Calculated properties

HSE06 run on 4H-silicon carbide in P63mc, N_C-V_Si associate, at the h site of C and the k site of Si, spin moment 1 μB in charge state -2 and 0 μB in charge state -3 (remark: such barriers missed their lab check, and real ones can be far lower) finished: electron capture barrier E_b (classical, CCD, initial charge state q = -2) = 0.00 eV, Marcus barrier for conduction-band electron capture by the -2 charge state = 0.00 eV